W [Im-3m], Al-O pair (Al on W's site and interstitial O), 108-site supercell, 4.28 Å apart, sharing 1 host neighbour, O beside 4 W; PBEsol on rescaled r2SCAN geometries (remark: not checked against measurements; the interaction reaches far, so further shells and periodic images may matter); binding energy (positive if they attract) -0.011 eV
Ru [P6₃/mmc, no. 194], W_Ru + C_i defect complex, 96-site supercell, 2.07 Å apart, sharing 4 host neighbours, C beside 5 Ru; RPBE on rescaled r2SCAN geometries (remark: not checked against measurements); binding energy (positive if they attract) 0.129 eV
single Mo atom on freestanding pristine monolayer 1T-SnS₂; HSE06+rVV10 on r2SCAN+rVV10 geometries (remark: the same calculation in r2SCAN+rVV10 missed its lab check; a lower state that displaces an atom of the sheet isn't counted); binding energy (at its deepest site, against the free atom, positive if bound) 4.14 eV
NiSi [Pnma, no. 62], pair of off-center substitutional C atoms on Ni sites, MnP type structure, 96-site supercell, 1.56 Å apart, on lattice sites 2.65 Å apart, sharing no host neighbours, one C beside 3 Si, one C beside 3 Si and 1 Ni; RPBE on rescaled r2SCAN geometries (remark: not checked against measurements; may include binding to the vacancy beside C; the interaction reaches far, so further shells and periodic images may matter); binding energy (positive if they attract) 1.236 eV
one P atom on free-standing monolayer h-BN with a four-atom hole (one N and its three neighbours); RPBE-D3(0) on r2SCAN+rVV10 geometries (remark: barely checked against measurements); binding energy (at its deepest site, against the free atom, positive if bound) 6.81 eV
Mo [Im-3m, no. 229], Mn_Mo + H_i defect complex, 108-site supercell, 3.62 Å apart, sharing 1 host neighbour, H beside 4 Mo; RPBE on rescaled r2SCAN geometries (remark: not checked against measurements; the functionals find different magnetic states); binding energy (positive if they attract) 0.028 eV
Al [Fm-3m, no. 225], substitutional Cu-Ti pair (both on Al sites), 108-site supercell, 4.85 Å apart, on lattice sites 4.88 Å apart, sharing 2 host neighbours; RPBE on rescaled r2SCAN geometries (remark: the same calculation in r2SCAN missed its lab check on indium's pairs in Cu and Ag; may not be converged with the k-mesh); binding energy (positive if they attract) 0.029 eV
single F atom on free-standing graphene, V6 vacancy (one missing hexagon); rev-vdW-DF2 on r2SCAN+rVV10 geometries (remark: barely checked against measurements); binding energy (at its deepest site, against the free atom, positive if bound) 5.60 eV; energy relative to ½ F2 (at its deepest site) -4.43 eV; energy relative to an adatom on the pristine sheet (at its deepest site) -3.71 eV